First-principles data

MgWNi6 (P4/mmm) by r²SCAN → magnetization M 0.00 Bohr magnetons per atom
Cs3LaCl6 (R3) by r²SCAN0 → theoretical minimum direct band gap 7.59 eV, mass density 2.95 g/cm³, decomposition energy (negative if stable) 32 meV atom⁻¹
Lu4OsAu3 (Im-3m), no spin by r²SCAN → shear elastic modulus 40 GPa, modulus of elasticity 109 GPa
Bi6Cd3Te2Cl8 (C2/m) by r²SCAN+rVV10 → mass density 6.18 g/cm³, decomposition energy (negative if stable) 44 meV atom⁻¹
PtOF2 (P2_1/m) by r²SCAN+D4 → average volume per atom 12.6 Å³/atom
rhodochrosite (MnCO3) (R-3c) by r²SCAN+U → mass density 3.69 g/cm³, decomposition energy (negative if stable) -161 meV atom⁻¹; vs experimental value: density = 3.7 g/cm³ (rhombohedral, single crystal)
IrSeI (P4_2/mmc) by r²SCAN+D4 → mass density 8.50 g/cm³, N(E_F) 0.057 per eV per atom
LaBi2O4Br (P4/mmm) by r²SCAN → enthalpy of formation -2.13 eV/atom
FeF3 (C2) by r²SCAN+U → enthalpy of formation -2.51 eV/atom; vs experimental value: FeF3 (trigonal, R-3c): formation enthalpy = -1042 kJ/mol
LaAsS (Pnma) by r²SCAN → mass density 5.67 g/cm³, decomposition energy (negative if stable) -90 meV atom⁻¹, E_coh 5.15 eV/atom, N(E_F) 0.00 per eV per atom
K2NaTlF6 (Fm-3m) by HSE → theoretical E_gap 5.72 eV
Sr3LaP3 (C2) by HSE → theoretical E_gap 1.65 eV